DFT results

Calculations on tetragonal SrAu2Sn2 (I4/mmm) with r2SCAN yield a 450 nm reflectance of 58 %, a 550 nm reflectance of 56 %, a 633 nm reflectance of 48 % and a 650 nm reflectance of 47 %.